DFT results

We ran transition-state theory on r2SCAN+rVV10 (no better than guessing on published processes) on the initial uptake of MoCl5 after the inhibitor (dimethylamino)trimethylsilane (100 Pa; a full layer wherever it stays) on clean molybdenum (110) versus OH-terminated amorphous SiO₂ (4.1 OH/nm²) (10 Pa precursor partial pressure) (remark: this method missed its lab check on sticking probabilities; first steps on ideal surfaces, not a film's selectivity; one patch of a glass that a learned potential made; the slab has a lower form; this approach missed its lab check on selectivity; uptake on Mo(110) may be too high) and found that its log10 of the uptake rate on Mo(110) over that on SiO2 (250 °C) is 16.2.